Relaxed structures from a DFT study of Si on Al's site at the Sb core of the 30° Shockley partial in AlSb (F-43m)

They can include metastable forms and reference structures, such as a clean host or a free molecule. Learned potentials proposed many of the starting structures, and made any amorphous part.

The defect in the dipole's cell (Al287Sb288Si, charge +1), relaxed in r2SCAN:
576
Lattice="23.3494 -21.4254 1.0394 22.1577 21.4254 -0.9375 0 0 17.4789" pbc="T T T"
Sb 13.616 10.241 -0.404
Al 16.155 11.124 -0.267
Al 31.303 11.162 -0.327
Sb 18.725 6.677 -0.216
Sb 26.316 6.677 -0.181
Al 21.255 7.561 -0.18
Al 28.83 7.568 -0.238
Sb 21.235 10.24 -0.196
Sb 28.799 10.244 -0.242
Al 23.761 11.13 -0.19
Sb 16.187 13.808 -0.237
Sb 23.778 13.81 -0.152
Al 18.724 14.693 -0.162
Al 26.3 14.706 -0.182
Al 18.784 4 -0.142
Al 26.389 4.002 -0.12
Sb 18.798 17.372 -0.064
Sb 26.372 17.384 -0.111
Al 24.013 0.436 0.033
Al 21.335 18.28 -0.04
Sb 13.912 -0.456 0.145
Al 16.423 0.446 0.052
Al 14.096 -3.113 0.27
Al 29.275 -3.121 0.252
Sb 31.917 -7.565 0.419
Sb 34.467 -3.916 0.415
Al 11.629 -6.691 0.492
Al 34.449 -6.621 0.522
Sb 11.575 -3.991 0.485
Sb 9.134 -7.6 0.653
Al 6.74 -3.124 0.787
Al 37.026 -3.074 0.91
Sb 6.904 -0.456 0.949
Al 4.401 0.464 1.035
Sb 44.877 -0.464 1.18
Al 42.384 0.45 1.247
Sb 4.634 3.135 1.314
Sb 37.197 -0.414 1.383
Al 7.202 3.999 1.381
Sb 7.251 6.683 1.485
Al 37.581 4.078 1.621
Sb 37.626 6.739 1.665
Al 9.801 7.54 1.691
Sb 12.405 3.047 1.827
Sb 35.075 3.253 1.815
Al 32.59 7.627 1.806
Sb 32.57 10.289 1.831
Al 12.348 11.164 1.757
Sb 14.902 6.663 1.866
Sb 30.097 6.684 1.938
Sb 17.43 10.239 1.93
Al 14.937 3.977 1.953
Al 30.163 4.007 2.005
Sb 22.527 6.673 2.012
Al 17.437 7.556 1.955
Al 25.048 7.56 2.003
Sb 25.018 10.235 1.992
Al 19.963 11.126 1.986
Al 27.536 11.125 1.953
Sb 19.987 13.807 2.025
Sb 27.533 13.798 1.993
Al 22.517 14.701 2.04
Sb 32.746 -0.458 2.117
Sb 20.073 3.113 2.061
Sb 27.657 3.109 2.069
Al 22.596 3.997 2.076
Sb 22.589 17.381 2.131
Al 25.121 18.293 2.102
Sb 17.722 -0.45 2.239
Sb 25.308 -0.458 2.215
Al 20.23 0.442 2.212
Al 27.819 0.435 2.179
Al 12.593 0.399 2.329
Sb 20.401 -18.296 2.4
Al 22.922 -17.389 2.359
Sb 22.998 -14.713 2.447
Al 22.997 -6.688 2.448
Sb 22.932 -4.014 2.371
Al 17.848 -3.121 2.381
Al 25.455 -3.131 2.378
Al 17.977 -13.804 2.51
Al 25.527 -13.82 2.455
Sb 17.983 -11.133 2.536
Sb 25.553 -11.143 2.485
Al 28.089 -10.264 2.53
Al 20.501 -10.247 2.486
Sb 20.476 -7.573 2.465
Sb 28.079 -7.585 2.499
Al 15.418 -6.693 2.534
Sb 15.336 -4.023 2.466
Sb 30.569 -4.016 2.478
Al 33.095 -3.082 2.532
Al 12.928 -10.251 2.648
Al 30.613 -6.694 2.58
Al 35.055 0.715 2.629
Sb 33.172 -11.185 2.684
Sb 12.904 -7.577 2.66
Sb 35.72 -7.561 2.738
Al 10.375 -3.088 2.796
Al 7.886 -6.73 2.865
Al 38.267 -6.708 2.977
Sb 7.908 -4.071 2.952
Sb 38.329 -4.026 3.072
Al 40.889 -3.149 3.165
Sb 3.116 -0.447 3.205
Al 8.127 0.465 3.183
Al 0.613 0.457 3.284
Sb 41.145 -0.479 3.411
Al 38.648 0.396 3.524
Sb 10.479 -0.577 3.554
Sb 8.458 3.114 3.589
Sb 38.805 3.096 3.757
Al 11.05 3.906 3.938
Sb 11.069 6.612 3.912
Al 36.365 7.629 3.857
Al 33.873 4.182 4.007
Sb 33.831 6.821 3.999
Al 13.603 7.544 4.025
Sb 13.614 10.242 3.967
Al 31.309 11.137 4.041
Al 28.832 7.566 4.128
Sb 28.797 10.237 4.126
Al 16.151 11.129 4.104
Sb 16.178 13.817 4.136
Sb 16.261 3.101 4.169
Sb 31.43 3.106 4.177
Al 18.787 3.999 4.228
Al 26.387 3.995 4.246
Sb 18.725 6.675 4.154
Sb 26.318 6.671 4.185
Al 21.253 7.559 4.19
Sb 21.231 10.236 4.173
Al 23.756 11.125 4.18
Sb 23.767 13.804 4.219
Al 18.718 14.696 4.211
Al 26.286 14.702 4.19
Al 31.528 0.408 4.327
Sb 23.874 3.107 4.27
Sb 18.785 17.376 4.314
Sb 26.334 17.379 4.278
Al 21.324 18.282 4.328
Sb 21.526 -0.453 4.397
Sb 29.028 -0.463 4.407
Al 16.494 0.437 4.437
Al 24.035 0.434 4.386
Sb 24.173 -18.29 4.536
Al 26.715 -17.389 4.544
Al 21.65 -3.125 4.54
Sb 14.004 -0.468 4.508
Al 19.146 -17.398 4.597
Sb 26.79 -14.711 4.638
Al 21.738 -13.821 4.637
Sb 24.266 -7.579 4.641
Al 19.206 -6.687 4.645
Sb 19.134 -4.015 4.565
Sb 26.736 -4.024 4.585
Al 29.263 -3.127 4.629
Sb 19.219 -14.72 4.68
Al 29.335 -13.834 4.704
Sb 21.758 -11.144 4.668
Sb 29.367 -11.148 4.727
Al 24.283 -10.255 4.665
Al 16.72 -10.248 4.727
Sb 16.693 -7.579 4.708
Al 26.796 -6.7 4.67
Al 14.107 -3.136 4.676
Sb 14.205 -11.135 4.811
Al 31.908 -10.259 4.846
Sb 31.921 -7.562 4.788
Sb 34.486 -3.913 4.779
Al 11.668 -6.765 4.901
Al 34.455 -6.62 4.888
Sb 11.642 -4.117 4.907
Sb 9.145 -7.627 5.02
Al 6.687 -3.119 5.155
Al 35.109 0.715 5.244
Al 37.066 -3.107 5.259
Sb 6.809 -0.438 5.325
Al 4.335 0.474 5.43
Sb 44.838 -0.459 5.554
Al 42.333 0.448 5.642
Sb 37.423 -0.481 5.729
Sb 4.616 3.142 5.694
Al 7.181 4.019 5.765
Sb 7.243 6.697 5.867
Al 37.603 4.085 5.951
Sb 37.63 6.746 6.022
Sb 35.115 3.231 6.139
Al 9.797 7.543 6.062
Al 12.346 11.167 6.127
Sb 12.39 3.021 6.188
Sb 14.895 6.648 6.234
Al 32.582 7.627 6.213
Sb 32.57 10.283 6.218
Al 14.932 3.958 6.316
Al 30.152 4.006 6.343
Sb 30.089 6.681 6.308
Al 17.432 7.547 6.323
Sb 17.425 10.231 6.297
Al 27.532 11.113 6.321
Sb 20.086 3.114 6.429
Sb 27.647 3.106 6.438
Al 22.605 3.998 6.446
Sb 22.53 6.673 6.38
Al 25.05 7.555 6.37
Sb 25.014 10.23 6.36
Al 19.958 11.117 6.355
Sb 19.98 13.797 6.392
Sb 27.522 13.784 6.36
Al 22.507 14.693 6.41
Sb 32.958 -0.398 6.476
Sb 22.563 17.372 6.502
Al 25.083 18.288 6.477
Sb 17.8 -0.46 6.604
Sb 25.277 -0.464 6.598
Al 20.288 0.446 6.579
Al 27.777 0.432 6.576
Al 22.913 -17.388 6.729
Sb 22.922 -4.016 6.741
Al 25.446 -3.135 6.749
Al 12.649 0.374 6.677
Sb 20.388 -18.297 6.772
Sb 22.994 -14.712 6.816
Al 25.524 -13.817 6.823
Sb 20.472 -7.573 6.834
Al 22.993 -6.69 6.818
Sb 15.39 -4.045 6.84
Sb 30.594 -3.993 6.843
Al 17.888 -3.132 6.757
Al 17.981 -13.8 6.874
Sb 17.981 -11.131 6.904
Sb 25.554 -11.139 6.853
Al 28.091 -10.258 6.903
Al 20.499 -10.246 6.855
Sb 28.088 -7.575 6.869
Al 15.439 -6.714 6.908
Al 30.624 -6.678 6.948
Al 33.126 -3.049 6.89
Al 12.949 -10.317 7.027
Sb 12.951 -7.669 7.036
Sb 33.17 -11.184 7.056
Sb 35.715 -7.559 7.111
Al 7.874 -6.753 7.217
Al 10.403 -3.291 7.163
Sb 7.878 -4.094 7.306
Al 38.261 -6.704 7.357
Sb 38.312 -4.02 7.469
Al 40.87 -3.138 7.546
Sb 3.062 -0.454 7.58
Al 0.584 0.466 7.647
Al 7.99 0.469 7.568
Sb 10.374 -0.674 7.751
Sb 41.053 -0.458 7.82
Al 38.545 0.475 7.974
Sb 8.46 3.101 7.957
Sb 38.781 3.151 8.139
Al 36.372 7.595 8.236
Al 11.063 3.901 8.307
Sb 11.068 6.608 8.28
Sb 13.612 10.24 8.335
Al 33.869 4.052 8.354
Sb 33.857 6.721 8.359
Al 13.604 7.542 8.391
Al 31.298 11.145 8.41
Sb 16.275 3.106 8.531
Sb 31.392 3.129 8.538
Sb 18.729 6.679 8.522
Al 28.828 7.556 8.502
Sb 21.231 10.237 8.544
Sb 28.794 10.228 8.495
Al 16.152 11.122 8.472
Al 23.755 11.123 8.549
Sb 16.182 13.806 8.503
Al 31.605 0.466 8.619
Sb 23.877 3.107 8.644
Al 18.797 4.004 8.593
Al 26.39 3.997 8.62
Sb 26.313 6.671 8.558
Al 21.257 7.56 8.558
Sb 23.76 13.801 8.589
Al 18.719 14.691 8.578
Al 26.279 14.695 8.555
Sb 26.313 17.371 8.643
Sb 29.096 -0.454 8.745
Sb 18.789 17.371 8.677
Al 21.323 18.278 8.703
Sb 14.094 -0.485 8.81
Sb 21.526 -0.455 8.79
Al 16.557 0.446 8.769
Al 24.028 0.434 8.775
Sb 24.163 -18.285 8.907
Al 26.702 -17.378 8.918
Al 21.656 -3.128 8.921
Al 19.142 -17.39 8.972
Sb 26.784 -14.703 9.011
Al 21.735 -13.818 9.008
Sb 21.757 -11.14 9.038
Al 24.283 -10.252 9.035
Sb 24.268 -7.575 9.011
Al 19.21 -6.694 9.024
Al 26.799 -6.694 9.039
Sb 19.143 -4.021 8.954
Sb 26.742 -4.016 8.952
Al 14.138 -3.159 9.027
Al 29.273 -3.122 8.991
Sb 19.215 -14.712 9.052
Al 29.33 -13.831 9.086
Sb 29.364 -11.146 9.102
Al 16.718 -10.262 9.103
Sb 16.698 -7.591 9.09
Sb 14.209 -11.169 9.205
Al 31.905 -10.26 9.217
Sb 31.917 -7.563 9.16
Al 11.69 -6.858 9.241
Sb 34.469 -3.914 9.155
Al 34.449 -6.62 9.262
Sb 11.707 -4.23 9.264
Sb 9.139 -7.625 9.38
Al 6.661 -3.132 9.505
Al 37.028 -3.073 9.649
Sb 6.709 -0.448 9.711
Al 4.254 0.487 9.799
Sb 44.852 -0.464 9.92
Al 42.365 0.452 9.987
Sb 37.202 -0.413 10.121
Sb 4.609 3.144 10.063
Al 7.19 3.993 10.144
Sb 7.244 6.678 10.241
Al 37.581 4.078 10.365
Sb 37.625 6.738 10.414
Al 9.797 7.535 10.434
Al 32.589 7.615 10.546
Al 12.346 11.163 10.496
Sb 12.442 3.061 10.553
Sb 35.075 3.252 10.556
Sb 14.912 6.674 10.601
Sb 32.573 10.274 10.568
Sb 10.424 -0.666 10.743
Al 14.968 3.993 10.681
Al 30.161 4.001 10.747
Sb 30.095 6.677 10.679
Al 17.446 7.562 10.693
Al 25.049 7.558 10.743
Sb 17.431 10.243 10.67
Sb 25.016 10.233 10.73
Al 19.963 11.126 10.726
Al 27.535 11.118 10.687
Sb 27.529 13.79 10.722
Sb 20.081 3.115 10.8
Sb 27.654 3.106 10.811
Al 22.601 3.999 10.816
Sb 22.529 6.674 10.751
Sb 19.981 13.806 10.766
Al 22.509 14.698 10.783
Sb 32.746 -0.458 10.858
Al 27.816 0.433 10.924
Sb 22.569 17.375 10.882
Al 25.094 18.287 10.855
Sb 17.775 -0.457 10.985
Sb 25.305 -0.459 10.966
Al 12.828 0.427 10.954
Al 20.267 0.445 10.961
Sb 20.391 -18.295 11.14
Al 22.91 -17.384 11.1
Sb 22.933 -4.014 11.116
Al 17.879 -3.128 11.135
Al 25.456 -3.131 11.12
Sb 22.992 -14.709 11.187
Al 25.521 -13.816 11.197
Sb 25.55 -11.139 11.225
Al 20.5 -10.248 11.229
Sb 20.477 -7.575 11.211
Sb 28.078 -7.583 11.241
Al 22.998 -6.689 11.191
Sb 15.374 -4.041 11.225
Sb 30.568 -4.015 11.218
Al 17.977 -13.805 11.253
Sb 17.983 -11.135 11.282
Al 28.086 -10.262 11.276
Al 15.436 -6.711 11.281
Al 30.611 -6.693 11.32
Al 33.094 -3.082 11.271
Sb 33.17 -11.19 11.425
Al 12.948 -10.31 11.411
Sb 12.944 -7.654 11.429
Al 10.402 -3.26 11.387
Al 35.057 0.713 11.369
Sb 35.718 -7.563 11.478
Al 7.881 -6.743 11.578
Sb 7.889 -4.08 11.648
Al 38.265 -6.709 11.717
Sb 38.326 -4.027 11.814
Al 8.163 0.414 11.829
Al 40.886 -3.15 11.909
Sb 3.035 -0.455 11.966
Al 0.553 0.465 12.039
Sb 41.144 -0.48 12.159
Al 38.646 0.394 12.27
Sb 8.51 3.059 12.314
Sb 38.802 3.094 12.501
Sb 11.077 6.604 12.648
Al 36.368 7.623 12.616
Al 11.088 3.896 12.679
Al 33.873 4.181 12.75
Sb 33.832 6.82 12.742
Sb 13.614 10.243 12.706
Al 13.609 7.545 12.762
Al 16.152 11.13 12.844
Al 31.311 11.126 12.773
Sb 16.268 3.111 12.905
Sb 31.43 3.106 12.919
Sb 18.73 6.68 12.893
Sb 26.318 6.672 12.926
Al 21.258 7.563 12.93
Al 28.832 7.566 12.869
Sb 21.236 10.24 12.913
Sb 28.797 10.238 12.863
Al 23.761 11.13 12.919
Sb 16.178 13.817 12.877
Al 26.295 14.705 12.92
Sb 23.873 3.108 13.013
Al 18.795 4.004 12.966
Al 26.385 3.996 12.989
Sb 23.774 13.809 12.957
Al 18.717 14.696 12.954
Sb 26.361 17.383 13.014
Al 16.494 0.447 13.138
Al 24.029 0.436 13.139
Al 31.528 0.408 13.068
Sb 18.782 17.376 13.061
Al 21.319 18.282 13.079
Sb 14.006 -0.461 13.207
Sb 21.52 -0.45 13.164
Sb 29.028 -0.462 13.15
Sb 24.159 -18.286 13.278
Al 19.142 -17.399 13.341
Al 26.701 -17.38 13.291
Sb 19.146 -4.013 13.325
Sb 26.736 -4.022 13.328
Al 21.658 -3.122 13.29
Sb 19.218 -14.72 13.423
Sb 26.784 -14.705 13.382
Al 21.736 -13.821 13.381
Sb 21.757 -11.144 13.411
Al 24.282 -10.255 13.408
Sb 24.267 -7.579 13.384
Al 19.211 -6.686 13.396
Al 26.796 -6.698 13.412
Al 14.121 -3.124 13.406
Al 29.263 -3.126 13.37
Al 29.333 -13.839 13.457
Sb 29.366 -11.152 13.471
Al 16.722 -10.249 13.476
Sb 16.697 -7.579 13.465
Sb 31.92 -7.564 13.528
Sb 34.485 -3.914 13.519
Sb 14.211 -11.143 13.589
Al 31.907 -10.262 13.586
Al 11.661 -6.787 13.614
Al 34.454 -6.622 13.628
Sb 11.626 -4.112 13.62
Sb 9.142 -7.635 13.736
Al 6.713 -3.095 13.852
Al 37.064 -3.108 14.001
Sb 6.825 -0.42 14.024
Al 35.11 0.714 13.984
Al 4.334 0.477 14.126
Sb 44.829 -0.461 14.322
Al 42.326 0.447 14.398
Sb 4.629 3.139 14.422
Sb 37.422 -0.483 14.474
Al 7.215 3.966 14.5
Sb 7.255 6.659 14.6
Al 37.604 4.081 14.699
Sb 37.634 6.741 14.774
Al 9.801 7.534 14.799
Sb 12.409 3.022 14.936
Sb 35.116 3.23 14.88
Al 12.346 11.163 14.867
Sb 10.302 -0.72 15.049
Sb 14.901 6.657 14.972
Sb 30.092 6.688 15.049
Al 32.584 7.635 14.953
Sb 17.43 10.235 15.037
Sb 32.569 10.295 14.96
Al 14.939 3.97 15.055
Al 30.152 4.011 15.084
Sb 22.533 6.677 15.121
Al 17.437 7.553 15.062
Al 25.054 7.565 15.11
Sb 25.026 10.243 15.1
Al 19.963 11.122 15.095
Al 27.546 11.134 15.059
Sb 19.99 13.802 15.132
Sb 27.546 13.815 15.093
Al 22.518 14.699 15.15
Sb 32.96 -0.398 15.215
Sb 20.079 3.117 15.172
Sb 27.649 3.109 15.179
Al 22.601 4.001 15.188
Sb 22.587 17.377 15.242
Al 25.113 18.294 15.212
Sb 25.278 -0.462 15.345
Al 20.233 0.446 15.331
Al 27.777 0.435 15.319
Sb 17.722 -0.444 15.364
Al 12.686 0.366 15.374
Sb 20.385 -18.299 15.515
Al 22.909 -17.389 15.474
Sb 22.927 -4.015 15.488
Al 17.876 -3.114 15.499
Al 25.449 -3.132 15.493
Sb 22.993 -14.713 15.559
Al 17.982 -13.801 15.619
Al 25.523 -13.817 15.569
Sb 25.555 -11.139 15.595
Al 28.091 -10.256 15.642
Al 20.502 -10.247 15.599
Sb 20.475 -7.574 15.581
Sb 28.089 -7.574 15.609
Al 22.995 -6.689 15.562
Sb 15.373 -4.022 15.585
Sb 30.594 -3.993 15.583
Al 33.126 -3.049 15.629
Sb 17.985 -11.132 15.651
Al 15.427 -6.694 15.65
Al 30.625 -6.678 15.687
Sb 33.171 -11.191 15.793
Al 12.935 -10.268 15.781
Sb 12.919 -7.598 15.8
Si 10.402 -3.175 15.763
Sb 35.714 -7.562 15.85
Al 7.915 -6.749 15.944
Sb 7.954 -4.062 16.002
Al 38.26 -6.706 16.099
Sb 38.31 -4.022 16.21
Al 40.867 -3.139 16.29
Sb 3.125 -0.451 16.319
Al 8.202 0.395 16.253
Al 0.627 0.46 16.394
Sb 41.051 -0.461 16.572
Al 38.544 0.471 16.719
Sb 8.505 3.057 16.694
Sb 38.785 3.145 16.882
Sb 11.074 6.612 17.017
Al 36.367 7.612 16.975
Al 11.075 3.907 17.053
Al 33.87 4.057 17.094
Sb 33.856 6.728 17.099
Al 13.608 7.544 17.133
Sb 16.254 3.111 17.279
Sb 31.394 3.133 17.277
Al 31.608 0.469 17.357
Sb 23.875 3.11 17.384
Sb 21.505 -0.452 17.526
Sb 29.101 -0.453 17.483
Sb 24.177 -18.288 17.642
Al 19.144 -17.393 17.716
Al 26.718 -17.387 17.652
Sb 26.792 -14.711 17.748
Sb 19.134 -4.013 17.691
Sb 26.746 -4.016 17.693
Al 21.648 -3.124 17.659
Sb 19.218 -14.715 17.793
Al 21.738 -13.82 17.751
Al 29.338 -13.839 17.811
Sb 29.367 -11.152 17.834
Sb 21.761 -11.143 17.779
Al 16.715 -10.251 17.841
Al 24.286 -10.253 17.776
Sb 16.688 -7.579 17.828
Sb 24.271 -7.576 17.751
Al 19.203 -6.687 17.761
Al 26.801 -6.694 17.778
Sb 14.202 -11.146 17.943
Al 31.907 -10.262 17.953
